Calculated properties

La2Al [Pnma] was studied in r2SCAN, where its V_zz(Al) equals -0.77 ×10²¹ V/m², its asymmetry parameter of the electric field gradient at Al equals 0.73, its magnitude of e²qQ/h at the Al site equals 2.72 MHz and its position of the highest-frequency peak in the aluminum NQR spectrum equals 0.754 MHz.
Within r2SCAN, Hf4BC2 [Cmcm] is found to have a V_zz(B) of 0.53 ×10²¹ V/m², an asymmetry parameter of the electric field gradient at B of 0.20, a magnitude of e²qQ/h at the B site of 0.519 MHz, a position of the highest-frequency peak in the boron NQR spectrum of 0.261 MHz, a V_zz(C) of 0.15 ×10²¹ V/m² and an asymmetry parameter of the electric field gradient at C of 0.95.
Bi2MnPd3O8 [P-1] was studied in r2SCAN+U, where its V_zz(Bi) equals -31.3 ×10²¹ V/m², its asymmetry parameter of the electric field gradient at Bi equals 0.63, its magnitude of e²qQ/h at the Bi site equals 319 MHz, its position of the highest-frequency peak in the bismuth NQR spectrum equals 51.5 MHz, its V_zz(Mn) equals -2.09 ×10²¹ V/m² and its asymmetry parameter of the electric field gradient at Mn equals 0.33.
NiPdCu4 [P4/mmm] was studied in r2SCAN, where its V_zz(Ni) equals 0.18 ×10²¹ V/m², its asymmetry parameter of the electric field gradient at Ni equals 0.00, its magnitude of e²qQ/h at the Ni site equals 0.719 MHz, its position of the highest-frequency peak in the nickel NQR spectrum equals 0.360 MHz, its V_zz(Pd) equals 3.23 ×10²¹ V/m² and its asymmetry parameter of the electric field gradient at Pd equals 0.00.
Within r2SCAN, ScTi3Pd12 [P4/mmm] is found to have a V_zz(Sc) of 0.34 ×10²¹ V/m², an asymmetry parameter of the electric field gradient at Sc of 0.00, a magnitude of e²qQ/h at the Sc site of 1.79 MHz and a position of the highest-frequency peak in the scandium NQR spectrum of 0.383 MHz.
Na2Li(NH2)3 [P42/m] was studied in r2SCAN, where its V_zz(Li) equals 0.125 ×10²¹ V/m², its asymmetry parameter of the electric field gradient at Li equals 0.08, its magnitude of e²qQ/h at the Li site equals 0.121 MHz and its position of the highest-frequency peak in the lithium NQR spectrum equals 0.061 MHz.
Within r2SCAN, LaFe4B4 [P42/n] is found to have a V_zz(B) of 1.10 ×10²¹ V/m², an asymmetry parameter of the electric field gradient at B of 0.35, a magnitude of e²qQ/h at the B site of 1.08 MHz and a position of the highest-frequency peak in the boron NQR spectrum of 0.550 MHz.
Within r2SCAN, Li3Ca2IrO6 [C2/m] is found to have a V_zz(Ca) of 1.89 ×10²¹ V/m², an asymmetry parameter of the electric field gradient at Ca of 0.61, a magnitude of e²qQ/h at the Ca site of 1.87 MHz and a position of the highest-frequency peak in the calcium NQR spectrum of 0.384 MHz.
Rb3Ag2NpBr9 [P-3m1] was studied in r2SCAN+U, where its V_zz(Ag) equals 1.91 ×10²¹ V/m² and its asymmetry parameter of the electric field gradient at Ag equals 0.04.
Within r2SCAN, KNa2AuO2 [Pnnm] is found to have a V_zz(K) of 4.54 ×10²¹ V/m², an asymmetry parameter of the electric field gradient at K of 0.04, a magnitude of e²qQ/h at the K site of 6.62 MHz, a position of the highest-frequency peak in the potassium NQR spectrum of 3.31 MHz, a V_zz(Na) of 2.71 ×10²¹ V/m² and an asymmetry parameter of the electric field gradient at Na of 0.07.
Within r2SCAN, Ba2AgIn [P4/mmm] is found to have a V_zz(In) of 6.84 ×10²¹ V/m², an asymmetry parameter of the electric field gradient at In of 0.00, a magnitude of e²qQ/h at the In site of 128 MHz and a position of the highest-frequency peak in the indium NQR spectrum of 21.3 MHz.
C13H18ClNO2S [P-1] was studied in r2SCAN+rVV10, where its V_zz(N) equals -10.3 ×10²¹ V/m², its asymmetry parameter of the electric field gradient at N equals 0.31, its magnitude of e²qQ/h at the N site equals 5.09 MHz, its position of the highest-frequency peak in the nitrogen NQR spectrum equals 4.21 MHz, its V_zz(S) equals 3.35 ×10²¹ V/m² and its asymmetry parameter of the electric field gradient at S equals 0.15.
Ni2CoSb [P4/mmm] was studied in r2SCAN, where its V_zz(Ni) equals 2.35 ×10²¹ V/m², its asymmetry parameter of the electric field gradient at Ni equals 0.87, its magnitude of e²qQ/h at the Ni site equals 9.20 MHz, its position of the highest-frequency peak in the nickel NQR spectrum equals 5.15 MHz, its V_zz(Co) equals -1.83 ×10²¹ V/m² and its asymmetry parameter of the electric field gradient at Co equals 0.00.
NbFeB [Pnma] was studied in r2SCAN, where its V_zz(B) equals 0.14 ×10²¹ V/m², its asymmetry parameter of the electric field gradient at B equals 0.39, its magnitude of e²qQ/h at the B site equals 0.133 MHz and its position of the highest-frequency peak in the boron NQR spectrum equals 0.068 MHz.
NaHg2I5 [P1] was studied in r2SCAN+rVV10, where its V_zz(Na) equals -0.32 ×10²¹ V/m², its asymmetry parameter of the electric field gradient at Na equals 0.59, its magnitude of e²qQ/h at the Na site equals 0.798 MHz and its position of the highest-frequency peak in the sodium NQR spectrum equals 0.422 MHz.
Within r2SCAN, BaAu2Al2 [C2/c] is found to have a V_zz(Ba) of 1.69 ×10²¹ V/m², an asymmetry parameter of the electric field gradient at Ba of 0.37, a magnitude of e²qQ/h at the Ba site of 9.64 MHz, a position of the highest-frequency peak in the barium NQR spectrum of 4.93 MHz, a V_zz(Al) of 2.02 ×10²¹ V/m² and an asymmetry parameter of the electric field gradient at Al of 0.47.